Computed values

Cd2HfZn3 (P4/mmm) by PET-OMAD-S (machine-learned potential) => elastic tensor component C44 35.25 GPa, Poisson's ratio νH in the Hill approximation 0.377, longitudinal sound speed in the polycrystalline material 3.451 km s⁻¹, S-wave velocity of the polycrystalline material 1.536 km s⁻¹, Debye temperature ΘD from the average sound velocity 199.4 K
LuRu2P2 (I4/mmm, No. 139) by SevenNet-0 (machine-learned potential) => elastic tensor component C44 12.01 GPa, Poisson's ratio νH in the Hill approximation 0.411, longitudinal sound speed in the polycrystalline material 4.511 km s⁻¹, S-wave velocity of the polycrystalline material 1.757 km s⁻¹, Debye temperature ΘD from the average sound velocity 238.3 K
ZrPd (P4/nmm, No. 129) by PET-OMat-S (machine-learned potential) => elastic tensor component C44 43.34 GPa, Poisson's ratio νH in the Hill approximation 0.337
ZrTiGe2Sb2 (P4mm, No. 99) by PET-MAD-S 1.6 (machine-learned potential) => elastic tensor component C44 79.20 GPa, Poisson's ratio νH in the Hill approximation 0.183, longitudinal sound speed in the polycrystalline material 5.022 km s⁻¹, S-wave velocity of the polycrystalline material 3.127 km s⁻¹, Debye temperature ΘD from the average sound velocity 377.7 K